At the DFT (r2SCAN) level, La2Au5Ge3 (space group Ibam) shows an energy of formation of -0.64 eV/atom.
According to r²SCAN+rVV10, Hg3ZrS2Cl6 (space group P21/c) has an energy of formation of -1.26 eV/atom.
At the r²SCAN+rVV10 level, SnNS (space group P21/c) shows an energy of formation of -0.30 eV/atom.
According to DFT (r2SCAN), SrLa2Ni2 (space group P4/mbm) has an energy of formation of -0.05 eV/atom.
According to DFT (r2SCAN), Ti2TaSi6 (space group C222) has an energy of formation of -0.51 eV/atom.
At the DFT (r2SCAN) level, La10Si8N3 (space group P-62m) shows an energy of formation of -1.04 eV/atom.
At the DFT (r2SCAN) level, Li2ScUS4 (space group P2/m) shows an energy of formation of -1.86 eV/atom.
According to DFT (r2SCAN), TiPt4Zn3 (space group Pmma) has an energy of formation of -0.76 eV/atom.
According to r²SCAN+rVV10, Rb3YPu2S6 (space group C2/m) has an energy of formation of -2.03 eV/atom.
According to r²SCAN+rVV10, C10H12CuN4O4 (space group P21/c) has an energy of formation of -0.29 eV/atom.
At the DFT (r2SCAN) level, Mg3CuGa3Ge2 (space group P-62m) shows an energy of formation of -0.14 eV/atom.
According to DFT (r2SCAN), Au2Al2SeS3 (space group C2) has an energy of formation of -0.70 eV/atom.
At the r²SCAN+rVV10 level, Fr6Te2Se (space group Immm) shows an energy of formation of -1.17 eV/atom.
At the r²SCAN+rVV10 level, Rb2NaPbBr5 (space group Cmc21) shows an energy of formation of -1.62 eV/atom.
At the r²SCAN+rVV10 level, MnAsS4 (space group C2/m) shows an energy of formation of -0.42 eV/atom.
According to DFT (r2SCAN), Y6CoSn2 (space group Imm2) has an energy of formation of -0.49 eV/atom.
At the r²SCAN+rVV10 level, BaN2Br2 (space group P-3m1) shows an energy of formation of -1.49 eV/atom.
According to DFT (r2SCAN), Sc6Ga2ON (space group Fm-3m) has an energy of formation of -1.48 eV/atom.
At the DFT (r2SCAN) level, Sc2ZrIr2 (space group P-3m1) shows an energy of formation of -0.91 eV/atom.
At the r²SCAN+rVV10 level, La3FeBi (space group R3m) shows an energy of formation of -0.42 eV/atom.
At the r²SCAN+U level, Tl2UCl6 (space group P21/c) shows an energy of formation of -1.73 eV/atom.
According to DFT (r2SCAN), Ca3ZnSi2 (space group Pnma) has an energy of formation of -0.49 eV/atom.
According to DFT (r2SCAN), Ba3Sr2Al5Sn (space group P-6m2) has an energy of formation of -0.40 eV/atom.
At the DFT (r2SCAN) level, La5CdSi2 (space group I4/mcm) shows an energy of formation of -0.53 eV/atom.
According to DFT (r2SCAN), Ba3Pb2(BO3)3Cl (space group C2221) has an energy of formation of -2.60 eV/atom.
According to DFT (r2SCAN), Y8S11 (space group Cmcm) has an energy of formation of -2.39 eV/atom.
At the DFT (r2SCAN) level, Ba2HoPaO6 (space group Fm-3m) shows an energy of formation of -3.63 eV/atom.
According to DFT (r2SCAN), LaNiIrAs2 (space group P4/nmm) has an energy of formation of -0.91 eV/atom.
According to r²SCAN+rVV10, C6H10ClNO (space group C2/c) has an energy of formation of -0.28 eV/atom.
At the r²SCAN+rVV10 level, C18H24CuN6O6 (space group P-1) shows an energy of formation of -0.33 eV/atom.
According to DFT (r2SCAN), Yb3Ge8 (space group P-1) has an energy of formation of -0.46 eV/atom.
At the r²SCAN+U+rVV10 level, RbMnBr2F (space group P4/mmm) shows an energy of formation of -2.05 eV/atom.